DFT results

- amorphous C:H (93 at.% C and 7 at.% H, 2.408 g/cc): r2SCAN+rVV10 (remark: a learned potential made the glass; this method failed its lab check; its conductivities tend to be low) kAF (T = 600 K) 2.80 W/m-K
- amorphous SiTeSe (atomic ratio Si:Te:Se = 39:11:50): r2SCAN+rVV10 (remark: a learned potential made the glass; this method failed its lab check; its conductivities tend to be low) kAF (T = 100 K) 0.126 W/m-K, kAF (T = 150 K) 0.140 W/m-K, kAF (T = 200 K) 0.148 W/m-K, kAF (T = 250 K) 0.153 W/m-K, kAF (T = 400 K) 0.160 W/m-K, kAF (T = 500 K) 0.162 W/m-K
- amorphous La18.6Zr15.3Ge2.6O63.6: r2SCAN+rVV10 (remark: a learned potential made the glass; this method failed its lab check; its conductivities tend to be low) kAF (T = 600 K) 0.876 W/m-K
- amorphous GeSbTeSe (atomic ratio Ge:Sb:Te:Se = 28:5:24:43): r2SCAN+rVV10 (remark: a learned potential made the glass; this method failed its lab check; its conductivities tend to be low) kAF (T = 100 K) 0.127 W/m-K, kAF (T = 150 K) 0.133 W/m-K, kAF (T = 200 K) 0.136 W/m-K, kAF (T = 250 K) 0.137 W/m-K, kAF (T = 400 K) 0.139 W/m-K, kAF (T = 500 K) 0.139 W/m-K
- amorphous Ti85Bi15 oxide: r2SCAN+rVV10 (remark: a learned potential made the glass; this method failed its lab check; its conductivities tend to be low) kAF (T = 600 K) 1.27 W/m-K
- amorphous Ti29.7Si3.7O66.7: r2SCAN+rVV10 (remark: a learned potential made the glass; this method failed its lab check; its conductivities tend to be low) kAF (T = 100 K) 0.495 W/m-K, kAF (T = 150 K) 0.724 W/m-K, kAF (T = 200 K) 0.892 W/m-K, kAF (T = 250 K) 1.01 W/m-K, kAF (T = 400 K) 1.22 W/m-K, kAF (T = 500 K) 1.28 W/m-K
- amorphous Si24.9Al6.1Ca5O64: r2SCAN+rVV10 (remark: a learned potential made the glass; this method failed its lab check; its conductivities tend to be low) kAF (T = 100 K) 0.484 W/m-K, kAF (T = 150 K) 0.666 W/m-K, kAF (T = 200 K) 0.792 W/m-K, kAF (T = 250 K) 0.882 W/m-K, kAF (T = 400 K) 1.04 W/m-K, kAF (T = 500 K) 1.10 W/m-K
- a-Si21Sb13Te66: r2SCAN+rVV10 (remark: a learned potential made the glass; this method failed its lab check; its conductivities tend to be low) kAF (T = 600 K) 0.122 W/m-K
- amorphous SnSbSe (atomic ratio Sn:Sb:Se = 8:27:65): r2SCAN+rVV10 (remark: a learned potential made the glass; this method failed its lab check; its conductivities tend to be low) kAF (T = 600 K) 0.174 W/m-K
- amorphous BCN (atomic ratio B:C:N = 26:48:26, 3.254 g/cc): r2SCAN+rVV10 (remark: a learned potential made the glass; the glass is under strong stress; this method failed its lab check; its conductivities tend to be low) kAF (T = 600 K) 3.36 W/m-K
- amorphous Zr17.5Bi14Nb3.5O64.9: r2SCAN+rVV10 (remark: a learned potential made the glass; this method failed its lab check; its conductivities tend to be low) kAF (T = 600 K) 0.828 W/m-K
- amorphous Y19.8Hf16.8O63.4: r2SCAN+rVV10 (remark: a learned potential made the glass; this method failed its lab check; its conductivities tend to be low) kAF (T = 600 K) 0.965 W/m-K
- amorphous B27.4Na6.9P6O59.7: r2SCAN+rVV10 (remark: a learned potential made the glass; this method failed its lab check; its conductivities tend to be low) kAF (T = 600 K) 0.904 W/m-K
- amorphous Al18.4Ta6.4Ti6Si4.6O64.7: r2SCAN+rVV10 (remark: a learned potential made the glass; this method failed its lab check; its conductivities tend to be low) kAF (T = 100 K) 0.410 W/m-K, kAF (T = 150 K) 0.619 W/m-K, kAF (T = 200 K) 0.777 W/m-K, kAF (T = 250 K) 0.895 W/m-K, kAF (T = 400 K) 1.10 W/m-K, kAF (T = 500 K) 1.16 W/m-K
- amorphous GaGeTe (atomic ratio Ga:Ge:Te = 26:12:62): r2SCAN+rVV10 (remark: a learned potential made the glass; this method failed its lab check; its conductivities tend to be low) kAF (T = 600 K) 0.144 W/m-K
- amorphous Sn19.5Ga10.9Mg7.1O62.5: r2SCAN+rVV10 (remark: a learned potential made the glass; this method failed its lab check; its conductivities tend to be low) kAF (T = 600 K) 0.971 W/m-K
- amorphous Bi70Nb14Ta9Ti7 oxide: r2SCAN+rVV10 (remark: a learned potential made the glass; this method failed its lab check; its conductivities tend to be low) kAF (T = 100 K) 0.301 W/m-K, kAF (T = 150 K) 0.399 W/m-K, kAF (T = 200 K) 0.472 W/m-K, kAF (T = 250 K) 0.524 W/m-K, kAF (T = 400 K) 0.606 W/m-K, kAF (T = 500 K) 0.632 W/m-K
- amorphous Ta16.9Ti11.2Nb2.1O69.8: r2SCAN+rVV10 (remark: a learned potential made the glass; this method failed its lab check; its conductivities tend to be low) kAF (T = 100 K) 0.380 W/m-K, kAF (T = 150 K) 0.529 W/m-K, kAF (T = 200 K) 0.638 W/m-K, kAF (T = 250 K) 0.718 W/m-K, kAF (T = 400 K) 0.854 W/m-K, kAF (T = 500 K) 0.899 W/m-K
- amorphous In16.6Sn11.2Si6.1Ge2.2O63.9: r2SCAN+rVV10 (remark: a learned potential made the glass; this method failed its lab check; its conductivities tend to be low) kAF (T = 100 K) 0.380 W/m-K, kAF (T = 150 K) 0.493 W/m-K, kAF (T = 200 K) 0.570 W/m-K, kAF (T = 250 K) 0.622 W/m-K, kAF (T = 400 K) 0.704 W/m-K, kAF (T = 500 K) 0.729 W/m-K
- amorphous GaGeSe (atomic ratio Ga:Ge:Se = 25:40:35): r2SCAN+rVV10 (remark: a learned potential made the glass; this method failed its lab check; its conductivities tend to be low) kAF (T = 600 K) 0.300 W/m-K
- amorphous Sb57In11Te18Se14: r2SCAN+rVV10 (remark: a learned potential made the glass; this method failed its lab check; its conductivities tend to be low) kAF (T = 600 K) 0.186 W/m-K
- amorphous Si–Al–O–N (33 at.% Si, 2.1 at.% Al, 56.5 at.% O and 8.4 at.% N): r2SCAN+rVV10 (remark: a learned potential made the glass; this method failed its lab check; its conductivities tend to be low) kAF (T = 600 K) 1.21 W/m-K
- amorphous Sn29In28Al25Ga18 oxide: r2SCAN+rVV10 (remark: a learned potential made the glass; this method failed its lab check; its conductivities tend to be low) kAF (T = 100 K) 0.413 W/m-K, kAF (T = 150 K) 0.559 W/m-K, kAF (T = 200 K) 0.663 W/m-K, kAF (T = 250 K) 0.737 W/m-K, kAF (T = 400 K) 0.857 W/m-K, kAF (T = 500 K) 0.894 W/m-K
- amorphous SiC0.556N0.667 (2.381 g/cc): r2SCAN+rVV10 (remark: a learned potential made the glass; this method failed its lab check; its conductivities tend to be low) kAF (T = 100 K) 0.442 W/m-K, kAF (T = 150 K) 0.696 W/m-K, kAF (T = 200 K) 0.882 W/m-K, kAF (T = 250 K) 1.01 W/m-K, kAF (T = 400 K) 1.23 W/m-K, kAF (T = 500 K) 1.30 W/m-K